Au4InSn in R3 by PBEsol -> lattice constant a 5.501 Å, lattice constant c 13.36 Å, density 14.54 g/cm³, mean distance to the nearest neighbour 2.814 Å